| Formula | Case | Method | Remark | Mole fraction (at the temperature where the vapor pressure is 1 Torr) |
|---|---|---|---|---|
| gaseous Hf2(C6H15NSi)2(NMe2)4 in the saturated vapor over solid Hf2(C6H15NSi)2(NMe2)4 (C6H15NSi has SMILES CC[Si]([N-2])(CC)CC) | hypothetical molecular crystal isostructural with its titanium counterpart, space group P21/c, 2 formula units per primitive cell | PBE0-D4//rev-vdW-DF2 | the same calculation in rev-vdW-DF2 missed its lab check on differences between like compounds; melting and decomposition are ignored; this method overstates metal-organics' vapor pressures, on average over tenfold | 1 |
| gaseous InC6H13O3 in the saturated vapor over solid In2(C4H7O3)2(Me)4 (C4H7O3 has SMILES COC(=O)C(C)[O-]) | molecular crystal, space group P21 | r2SCAN+rVV10//rev-vdW-DF2 | the same calculation in rev-vdW-DF2 missed its lab check on differences between like compounds; melting and decomposition are ignored | 0.00014 |